When CaMnO3 (calcium manganese oxide) (space group Pnma, #62) (AFM stacking of FM (010) layers) is calculated with DFT (r2SCAN), the largest spin moment on one atom is 2.743 μB and the energy relative to the ferromagnetic start is -22.41 meV per Mn atom. In the lab, CaMnO3 (perovskite, Pnma) shows an ordered moment of 2.7 μB (for Mn, 97% of Mn as Mn4+).
When Rb2NaFeF6 (rubidium sodium iron fluoride) (space group Fm-3m, #225) is calculated with PBE+U, the largest spin moment on one atom is 4.420 μB.
We ran DFT (PBE) on barium monoferrite (Fe2BaS4) and found that its largest spin moment on one atom is 2.595 μB.
We ran DFT (r2SCAN) on Cu2Ag2TeO6 (space group C2/m, #12) and found that its largest spin moment on one atom is 0.654 μB.